DFT results

| crystal | symmetry | case | theory | calculated VBM–CBM gap [eV] |
|---|---|---|---|---|
| ReSiSr | #129 | - | N12 | 0.00 |
| Au5Pd4 | - | (001)-oriented slab, parent-cubic {100} orientation, with a thickness of about 12 Å | r²SCAN | 0.00 |
| Au5InPd6 | #71 | - | HSE06 | 0.00 |
| FeIrLaSi2 | #119 | (100) surface plane, t_film = 8.1 Å | HSE06 | 0.00 |
| AgW | #67 | (100) surface plane, t_film = 6.3 Å | r²SCAN | 0.00 |
| Al2CaZn2 | #139 | (100) surface plane, t_film = 4.1 Å | HISS | 0.00 |
| CuV3 | #65 | (010) surface plane, t_film = 9.7 Å | r²SCAN+D3(BJ) | 0.00 |
| Ti2Rh6B | Fm-3m | (111) surface, 4.5 Å film | HSE06 | 0.00 |
| Pb3S2Te | #15 | (010) surface plane, t_film = 6.5 Å | LDA | 0.00 |
| AgHS | Aem2 | sheet, 4 layers | LDA | 1.55 |
| HfZrS4 | C2/c | - | LC-ωPBE | 6.71 |
| Cd3Mn3Sc2Zn | #8 | - | HISS | 0.00 |